First-principles data

Task: estimate the PET-OMat-S (machine-learned potential) result for Hf substituting for Zr (3-fold site) in Zr3GeN2 (space group P63/mmc) (1 in 18).
Answer: ΔE$_{sub}$ 0.12 eV

Q: What does r2SCAN+SOC give for monoclinic In$_2$AlGa$_3$P$_4$As$_2$ (space group C2)?
A: The ΔE$_f$ is -0.47 eV/atom.